* LaScSe2 (R3m): DFT (r2SCAN) (remark: doubtful) resistivity at 300 K 43 μΩ cm
* KSr3Zn2 (P4mm): DFT (r2SCAN) resistivity at 300 K 48 μΩ cm
* AlCZr2 MAX phase: DFT (r2SCAN) resistivity at 300 K 23 μΩ cm
* Sr2CuGa3 (Pmm2): DFT (PBEsol) resistivity at 300 K 39 μΩ cm
* B2InTi2 (Cmmm): DFT (r2SCAN) resistivity at 300 K 23 μΩ cm
* AlGe2MgY (P3m1): DFT (PBEsol) resistivity at 300 K 37 μΩ cm
* PtCd2 (Cmcm): DFT (r2SCAN) resistivity at 300 K 8 μΩ cm
* BaLaPt4 (F-43m): DFT (r2SCAN) resistivity at 300 K 40 μΩ cm
* YCu2Si (P63/mmc): DFT (PBEsol) resistivity at 300 K 28 μΩ cm
* MoRh3Ru3W (Amm2): DFT (PBEsol) resistivity at 300 K 14 μΩ cm
* Ti2NbCu (Fm-3m), on the lattice of Ti2NbPd: DFT (PBEsol) resistivity at 300 K 41 μΩ cm
* CdNi6Ta (P4/mmm): DFT (r2SCAN) resistivity at 300 K 19 μΩ cm